First-principles data

compound; symmetry; case; method; remark; result
monoclinic GaInO4Zn; P2/m, No. 10; fluorine–hydrogen complex (F_i–H_i), Ga/Zn row ordering, +1 charge state, spin-1/2, near-C1 symmetry; r2SCAN on HSE06 geometries; a lower, rearranged state exists; "net spin on all the F atoms 0.01 electrons; net spin on all the Ga atoms -0.02 electrons; net spin on all the H atoms 0.00 electrons; net spin on all the In atoms 0.00 electrons; net spin on all the O atoms 0.97 electrons; net spin on all the Zn atoms 0.03 electrons"
m-HfO2; -; fluorine–vacancy complex (F_O–V_O), defect charge 0, S = 1/2, O positions (4 × Hf, d_avg = 2.20 Å) and (3 × Hf, d_avg = 2.08 Å), ~C1 point symmetry; DD-PBE0 on HSE06 geometries; -; "net spin on all the F atoms 0.05 electrons; net spin on all the Hf atoms 0.69 electrons; net spin on all the O atoms 0.26 electrons"
low quartz (O2Si); -; fluorine–hydrogen complex (F_i–H_i), q = -1, S = 1/2, approximately C1 symmetry; r2SCAN on HSE06 geometries; this charge is never the stable one; "net spin on all the F atoms 0.01 electrons; net spin on all the H atoms 0.80 electrons; net spin on all the O atoms 0.19 electrons; net spin on all the Si atoms 0.00 electrons"
wurtzite GaN; P63mc; F on N's site, charge +1, spin 1/2, about Cs symmetry; DD-PBE0 on HSE06 geometries; this charge is never the stable one; "net spin on all the F atoms 0.13 electrons; net spin on all the Ga atoms 0.51 electrons; net spin on all the N atoms 0.36 electrons"
β-Ga2O3; C2/m; F on O's site next to a vacancy of Ga, charge 0, spin 1, on the Ga site with 4 O at a mean 1.84 Å and the O site with 3 Ga at a mean 1.91 Å, about C1 symmetry; PBEsol on HSE06 geometries; -; "net spin on all the F atoms 0.00 electrons; net spin on all the Ga atoms -0.03 electrons; net spin on all the O atoms 2.03 electrons"
monoclinic O2Zr; P21/c, No. 14; fluorine–hydrogen complex (F_i–H_i), q = -1, S = 1/2, approximately C1 symmetry; DD-PBE0 on HSE06 geometries; this charge is never the stable one; "net spin on all the F atoms 0.00 electrons; net spin on all the H atoms 0.01 electrons; net spin on all the O atoms 0.28 electrons; net spin on all the Zr atoms 0.70 electrons"
bixbyite In2O3; Ia-3, No. 206; fluorine–fluorine complex (F_O–F_i), q = +1, S = 1/2, approximately C1 symmetry; PBEsol on HSE06 geometries; -; "net spin on all the F atoms 0.03 electrons; net spin on all the In atoms 0.00 electrons; net spin on all the O atoms 0.97 electrons"